[PBEsol] FeZn6 (Fm-3m): polycrystalline transverse sound velocity = 2.638 km/s, Debye temperature ΘD from the average sound velocity = 363.2 K